Crystal	Symmetry	System	Method	Remark	Energy of formation [eV]
La2Ir3AgGa4	P-4m2	neutral missing Ir atom (V_{Ir}) (5-fold site), 30-atom cell, from the pure elements	SevenNet-l3i5 (machine-learned potential)	-	1.07
MgMnAu14	P4/mmm	neutral interstitial O atom (O_{i}), 32-atom cell, from the pure elements	LDA	doubtful: it includes the strain energy of another functional's geometry	0.38